{"compound": "CaMgSc₂Zn₄", "space_group": "No. 166", "system": "(10-10) slab, 4.1 Å film", "method": "SevenNet-0 (machine-learned potential)", "specific surface energy [J/m²]": 1.01}
{"compound": "HfFe₄Ge₂", "space_group": "No. 136", "system": "(1 0 0) slab, 3.5 Å film", "method": "HSE12s", "average DOS within approximately ±0.2 eV of the Fermi level [states/eV per atom]": 0.295, "spin polarization near EF [%]": -3.82, "maximum local spin moment [μ_B]": 3.254}
{"compound": "Cs₂PdHgCl₆", "space_group": "No. 139", "system": "(1 0 0) slab, 11.1 Å film", "method": "HSE", "specific surface energy [J/m²]": 0.14}
{"compound": "La₃Co", "space_group": "No. 62", "system": "(0 0 1) slab, 13.0 Å film", "method": "r²SCAN", "mean NN distance [Å]": 2.589, "film thickness t from the outermost nuclear positions [Å]": 12.73, "minimum interatomic distance [Å]": 2.210}
{"compound": "SnInSbTe₄", "space_group": "No. 160", "system": "free-standing 2D crystal, 2 layers", "method": "HSEsol", "theoretical energy gap [eV]": 0.28}
{"compound": "RuFeP₄", "space_group": "No. 10", "system": "(1 1 0) slab, 9.7 Å film", "method": "r²SCAN+rVV10", "workfunction [eV]": 5.06}
{"compound": "Cr₆AlP", "space_group": "No. 200", "system": "point defect Cl_P, 1 in 4", "method": "HSE", "average DOS within approximately ±0.4 eV of the Fermi level [states/eV per atom]": 0.494}
{"compound": "LaMnGe", "space_group": "P4/nmm", "system": "neutral Mn vacancy, 24-atom cell", "method": "HSE", "net spin magnetization integrated over the cell [μ_B]": 25.6, "maximum local spin moment [μ_B]": 4.008}